Computed values

formula & space group & case & theory & result \\
\hline
TiNi2Al3 & P4/mmm & - & MS-PBEl & DOS near E_F (about ±0.2 eV) 0.528 states/eV per atom \\
Ca3Sr3As4P2 & P-62m & keeping the Ba3Sr3As4P2 lattice & HSE06 & calculated minimum vertical band gap 1.193 eV \\